DFT results

According to DFT (r2SCAN), diffusion of the interstitial N along the coincidence interface of Al-terminated θ-CuAl2(001) with O-terminated α-quartz SiO2(0001) (near-coincidence 3:5 cell, rotated through 15°, SiO2 layer under 3.5% and -0.4% in-plane strain) (remark: this method missed its lab check; an idealized interface; some host atoms leave their sites in the lowest form) has a defect formation energy at the boundary minus that of the same defect in bulk CuAl2 of -1.32 eV.